DFT results

Task: estimate the MACE-MPA-0 (machine-learned potential) result for BaPbHf2O6 (space group Pm) (remark: without LO-TO splitting).
Answer: top optical phonon 744 cm⁻¹

Q: What does PET-OMat-S (machine-learned potential) give for LiAuCuGa (space group F-43m) (remark: without LO-TO splitting)?
A: The top optical phonon is 368 cm⁻¹.

Task: estimate the PET-MAD-S 1.6 (machine-learned potential) result for ordered HgS₀.₇₅Se₀.₂₅ (space group P3m1) (remark: without LO-TO splitting).
Answer: top optical phonon 270 cm⁻¹

Task: estimate the GFN1-xTB (tight binding) result for ordered Sn₀.₁₈₇₅Ge₀.₈₁₂₅ (space group P3m1) (remark: without LO-TO splitting).
Answer: top optical phonon 248 cm⁻¹

Task: estimate the GFN1-xTB (tight binding) result for ordered Sn₀.₅Ge₀.₅ (space group C2/m) (ε_biax = +0.75% in the (001) plane) (remark: without LO-TO splitting).
Answer: top optical phonon 214 cm⁻¹

Q: What does PBEsol give for BaAl₂B₂O₇ (space group R32) (ε_biax = -1.5% in the (0001) plane) (remark: without LO-TO splitting)?
A: The top optical phonon is 1289 cm⁻¹.

Q: What does PBEsol give for intermetallic Ag₂CoAl (space group P4/mmm) (at 4 GPa) (remark: without LO-TO splitting)?
A: The top optical phonon is 288 cm⁻¹.

Q: What does PBE give for γ-MoC (space group P-6m2) (at 6 GPa) (remark: without LO-TO splitting)?
A: The top optical phonon is 607 cm⁻¹.